cubic RuSi [Pm-3m], unsupported 2.27-nm-thick nanosheet with (110) faces, made, 11 atomic layers, 300 K, current along [001]
functional: r2SCAN
remark: not checked against measurements
ballistic conductance per width: 17.8 G₀/nm
ballistic conductance per cross-sectional area: 0.609 ×10¹⁵ S/m²
ratio to the bulk's ballistic conductance per area: 1.41
ratio to the bulk's conductivity (at the same constant relaxation time): 1.09

tetragonal Al3Ru2 [I4/mmm], unsupported 0.87-nm-thick nanosheet with (110) faces, made, 4 atomic layers, 300 K, current along [1-10]
functional: r2SCAN
remark: not checked against measurements
ballistic conductance per width (Fermi level shifted by -0.2 eV): 7.04 G₀/nm
ballistic conductance per width (Fermi level shifted by -0.1 eV): 6.70 G₀/nm
ballistic conductance per width (Fermi level shifted by +0.1 eV): 5.43 G₀/nm
ballistic conductance per width (Fermi level shifted by +0.2 eV): 4.85 G₀/nm